Computed values

With TASK, we obtain for V_O near the a-SiO$_{2}$/a-InGaZnO$_{4}$ interface (at a depth of 3.2 Å in amorphous SiO$_{2}$ from interface 1, 2-fold coordinated by Si) (remark: one site in one model; one charge is only metastable; includes a wider rearrangement of the stack; not converged with the cell's size; the same calculation in HSE06 missed its lab check) a (+2/+1) charge transition level above the a-InGaZnO$_{4}$ VBM of 3.16 eV.